Computed values

With r2SCAN+D3(BJ), we obtain for a neutral Si antisite on the Ge site (Si_Ge) in hexagonal Ge3Si3N8 (#174) (relative to the pure elements, supercell of 28 atoms) (remark: doubtful: it includes the strain energy of another functional's geometry) a formation enthalpy of -2.47 eV.

With DFT-HSE06, we obtain for the (11-20) facet of rhombohedral Al2SbP (#160) (8.2-Å-thick slab) an EA of 4.05 eV.

Calculations on the (10-10) facet of trigonal Nb2CN (#164) (10.4-Å-thick slab) with DFT-PBEsol yield a density of states N(E) averaged over approximately E_F ± 0.2 eV of 0.388 states/eV per atom.

Calculations on the (110) facet of tetragonal RuNiAl2 (#123) (8.4-Å-thick slab) with MACE-MPA-0 (machine-learned potential) yield a surface energy per unit area of 1.95 J/m2.

Calculations on orthorhombic Co3Pd (#44) with SevenNet-0 (machine-learned potential) yield a Hill shear modulus of 55.55 GPa, a polycrystalline Young's modulus (Hill) of 149.4 GPa, a Poisson's ratio (Voigt–Reuss–Hill average) of 0.345, an aggregate compressional wave velocity V_P of 4.941 km/s, a polycrystalline transverse sound velocity of 2.403 km/s and an elastic Debye temperature θ_D of 349.0 K.

With DFT-PBEsol, we obtain for the (100) facet of tetragonal gallium(III) antimonide (GaSb) (#119) (10.9-Å-thick slab) an average distance from each atom to its closest neighbor of 2.856 Å, a film thickness measured between the outermost atomic centers of 9.009 Å and a minimum nearest-neighbour distance of 2.852 Å.

With r2SCAN+rVV10, we obtain for the (111) surface of antifluorite Mg2Sn (Fm-3m) (3.9 Å film) an EA of 3.16 eV.